With HSE06 hybrid DFT, we obtain for the neutral scandium vacancy (6-fold site) in Sc₈ZrN₆ in R3̄ (30-atom cell, from the pure elements) (remark: doubtful: it includes the strain energy of another functional's geometry) a defect formation enthalpy ΔHf of 4.04 eV. With rev-vdW-DF2, we obtain for the neutral nitrogen vacancy (next to 3 Al, 2 Sc and 1 Y) in YSc₃Al₂N₆ in C2/m (36-atom cell, from the pure elements) (remark: doubtful: it includes the strain energy of another functional's geometry) a defect formation enthalpy ΔHf of 3.63 eV. Calculations on TiCo2NiSi2 in Pmn21 with DFT (PBEsol) yield a formation energy of -0.67 eV per atom. With r2SCAN meta-GGA, we obtain for a neutral manganese self-interstitial in K₃MnH₅ in I4/mcm (36-atom cell) (remark: not the ground state) a computed largest spacing between adjacent energy levels near the Fermi level of 0.421 eV and a computed occupied-unoccupied gap of 0.348 eV. With r2SCAN meta-GGA, we obtain for AuAg₂ in I4₁/amd an a-axis length of 4.125 Å and a c lattice constant of 24.47 Å. With DFT (PBEsol), we obtain for the V₄CrMn (110) surface in P4/mmm (6.1 Å film) a mean density of states in a window of roughly ±0.2 eV centred on EF of 1.418 states/eV per atom. Calculations on the InRhO₃ perovskite (100) surface (5.4 Å film) with DFT (PBEsol) yield an electron affinity (EA) of 5.15 eV. Calculations on Cs₃KH₄S₂Se₂ in P1 with DFT (PBEsol) yield a formation energy of -0.75 eV per atom. With BEEF-vdW, we obtain for HfZrTa2W4C8 in P-1 a mean density of states in a window of roughly ±0.4 eV centred on EF of 0.255 states/eV per atom. Calculations on a chlorine-for-sulfur substitution (site 1 of 3) in La₃NiInS₇ in P6₃ (1 in 14) with HSE06 hybrid DFT (remark: not the ground state; doubtful) yield a computed largest spacing between adjacent energy levels near the Fermi level of 1.199 eV. With r2SCAN meta-GGA, we obtain for Cs2Fe2I5Br in Cm a harmonic mean of the directional hole effective masses of 1.824 mₑ, a G_VRH of 4.13 GPa, an E_VRH of 10.69 GPa, a maximum zone-centre phonon frequency ω_max of the modelled cell of 274.4 cm⁻¹, a maximum atom-resolved spin moment of 3.494 μ_B and a VRH Poisson's ratio of 0.293. Calculations on CaMgAuAl in C2/m with MACE-MPA-0 (machine-learned potential) yield a B0 of 52 GPa.